DFT results

We ran r2SCAN + Kubo-Greenwood on PBEsol geometries on Al randomly substituted for Y in Al$_2$Y [Fd-3m, #227] (5.9 defects per 100 lattice sites, i.e. 18% of the Y sublattice, static lattice, directionally averaged) (remark: not checked against measurements) and found that its residual electrical resistivity is 88.7 μΩ·cm and its specific residual resistivity of the defects ρ$_0$/c is 15 μΩ cm per % of sites.
We ran LDA + Kubo-Greenwood on PBEsol geometries on randomly located hafnium vacancy defects (V_Hf) in Al$_3$Hf [I4/mmm, #139] (D0_22 phase, defects on 25% of Hf sites, or 6.2 per 100 total sites, no lattice vibrations, isotropic average) (remark: not checked against measurements) and found that its residual electrical resistivity is 123 μΩ·cm and its specific residual resistivity of the defects ρ$_0$/c is 20 μΩ cm per % of sites.
When randomly placed Si vacancies in TiSi2 [Cmcm] (6.1 per 100 lattice sites, or 9% of the Si sites, atoms at rest, averaged over directions) is calculated with r2SCAN + Kubo-Greenwood on PBEsol geometries (remark: not checked against measurements), the residual electrical resistivity is 183 μΩ·cm and the specific residual resistivity of the defects ρ$_0$/c is 30 μΩ cm per % of sites.
When non-crystalline Al$_3$Ir (quenched from the liquid, stationary atoms) is calculated with r2SCAN + Kubo-Greenwood on PBEsol geometries (remark: this method missed its lab check on glasses; a learned potential made the glass), the residual electrical resistivity is 225 μΩ·cm.
We ran r2SCAN + Kubo-Greenwood on PBEsol geometries on randomly located aluminum vacancy defects (V_Al) in OsAl [Pm-3m, #221] (6.1 defects per 100 lattice sites, i.e. 12% of the Al sublattice, static lattice, directionally averaged) (remark: not checked against measurements; spin-orbit coupling, which is left out, would probably raise it) and found that its residual electrical resistivity is 45.5 μΩ·cm and its specific residual resistivity of the defects ρ$_0$/c is 7.4 μΩ cm per % of sites.
We ran r2SCAN + Kubo-Greenwood on PBEsol geometries on randomly placed Si atoms on Mo sites in Mo3Si [Pm-3n] (6.2 per 100 lattice sites, or 8% of the Mo sites, atoms at rest, averaged over directions) (remark: not checked against measurements) and found that its residual electrical resistivity is 75.2 μΩ·cm and its specific residual resistivity of the defects ρ$_0$/c is 12 μΩ cm per % of sites.
When Ru randomly substituted for Cu in Cu [Fm-3m, #225] (c = 2.9/100 per lattice site, no phonons, direction-averaged) is calculated with r2SCAN + Kubo-Greenwood on PBEsol geometries (remark: not checked against measurements; over 15% unsure, as the sampled cells differ), the residual electrical resistivity is 23.2 μΩ·cm and the specific residual resistivity of the defects ρ$_0$/c is 8.0 μΩ cm per % of sites.
We ran r2SCAN + Kubo-Greenwood on PBEsol geometries on randomly located nitrogen interstitial defects (N_i) in Ta [Im-3m, #229] (c = 3.0/100 per lattice site, no phonons, direction-averaged) (remark: not checked against measurements) and found that its residual electrical resistivity is 14.1 μΩ·cm and its specific residual resistivity of the defects ρ$_0$/c is 4.7 μΩ cm per % of sites.